r2SCAN+rVV10 predicts that the nonpolar orthorhombic Pbcn polymorph of HfO2 at an Sr cation fraction of 3.12% and a compensating O-vacancy site fraction of 1.56% (in-plane lattice fixed to the polar phase's (001) plane at -2% biaxial strain, most stable orientation of this phase, one Hf31SrO63 special quasirandom structure) has an average QTAIM atomic charge of Sr of 1.60 e, an average QTAIM atomic charge of Hf of 2.73 e and an average QTAIM atomic charge of O of -1.37 e.